{"compound": "rhombohedral intermetallic TaRu4NiAl2", "space_group": "R-3m", "method": "r²SCAN", "DOS near E_F (about ±0.2 eV) [states/eV per atom]": 0.495}
{"compound": "C15 ZrCr2", "space_group": "Fd-3m", "method": "r²SCAN+rVV10", "DOS near E_F (about ±0.2 eV) [states/eV per atom]": 0.612}
{"compound": "monoclinic cobalt titanium sulfide CoTi2S4", "space_group": "C2/m", "method": "r²SCAN", "DOS near E_F (about ±0.2 eV) [states/eV per atom]": 0.595}
{"compound": "orthorhombic tungsten boride WB4", "space_group": "Immm", "system": "+3.38% shear strain between [100] and [010]", "method": "PBEsol", "DOS near E_F (about ±0.2 eV) [states/eV per atom]": 0.084, "strain energy per atom [meV atom⁻¹]": 9.146, "shearing stress [GPa]": 10.24}